Simulation summary

compound  symmetry  case  lab value  functional  remark  ΔE_f [eV per atom]
CuPt-ordered GaInSb2  #160  -  -  revPBE  doubtful: it includes the strain energy of another functional's geometry  -0.2
HfWSi2O8  #44  -  -  r2SCAN  -  -2.7
AlTaZrC  #164  -  -  PBE  doubtful: it includes the strain energy of another functional's geometry  -0.6
FeCl2  #225  -  FeCl2 (R-3m): formation enthalpy -342 kJ/mol (298 K)  rev-vdW-DF2  not the ground state  -0.5
As4O4SeTe  #12  -  -  PBE  -  -0.5
NbTi3Li2O8  #166  -  -  WC  doubtful: it includes the strain energy of another functional's geometry  -2.8
TaZrSi2  #47  -  -  LDA  -  -0.4
CoGe  #216  -  -  LAK  -  0.8
Zr8CN7  #12  -  -  r2SCAN  doubtful: it includes the strain energy of another functional's geometry  -1.9
Pt4S3Se5  #156  P3m1 ordering, 12% unlike pairs  -  LDA  doubtful: it includes the strain energy of another functional's geometry  -0.4
Zr3SrPb2O9  #123  -  -  PBEsol  doubtful: it includes the strain energy of another functional's geometry  -2.8
NiCo2Pd  #123  -  -  PET-OMat-S (machine-learned potential)  -  0.1
InAgTl4H8  #65  -  -  PBE  -  0.4
ZnCu2MgO4  #156  -  -  PBEsol  -  -1.2
antiperovskite GaFe3C  -  ferromagnetically ordered  -  PBEsol  doubtful: it includes the strain energy of another functional's geometry  -0.1
Sc2InAlO6  R3  -  -  RPBE  -  -2.8
NbTaC  #156  P3m1 ordering, 33% unlike pairs  -  PBEsol  -  -0.6
SnCdO2  #11  -  -  rev-vdW-DF2  -  -1.2
Zn2CdP2  #111  -  -  PBEsol  -  0.1
AuIn  R-3m  -  AuIn (phase not stated): formation enthalpy -10.8 kcal/mol (298.15 K)  revPBE  doubtful: it includes the strain energy of another functional's geometry  -0.1
GeSb2Se4  #160  -  -  r2SCAN  doubtful: it includes the strain energy of another functional's geometry  -0.2
Sc2IrCoO6  P4mm  -  -  LDA  doubtful: it includes the strain energy of another functional's geometry  -2.1
GaAlP2  Cm  -  -  PBEsol  -  -0.5
ReWTe4  #187  -  -  PET-OMat-S (machine-learned potential)  doubtful: it includes the strain energy of another functional's geometry  0.1
Re2CuGa  P4/mmm  -  -  optB88-vdW  doubtful: it includes the strain energy of another functional's geometry  0.5
SnGeSSe  #6  -  -  LDA  doubtful: it includes the strain energy of another functional's geometry  -0.4
SnIn3Cu2Au2  #25  -  -  optB88-vdW  doubtful: it includes the strain energy of another functional's geometry  -0.1
PbGePBi  R3m  -  -  PBE  -  0.3
MoW2C3  #187  -  -  MS2  doubtful: it includes the strain energy of another functional's geometry  -0.1
Ni4Pt2FeMn  #25  -  -  PET-OMat-S (machine-learned potential)  -  -0.2
In5Rh2Mn  #2  -  -  PBE  -  -0.2
GaCuAgPt  #47  -  -  PBEsol  -  -0.2